Calculated properties

[PET-OMAD-S+D3(BJ) (machine-learned potential)] GaAl6PAs6 (Imm2): Debye temperature derived from elastic moduli = 367.3 K
[r²SCAN+rVV10] monoclinic SrSeO3 (P21/m): Debye temperature derived from elastic moduli = 355.9 K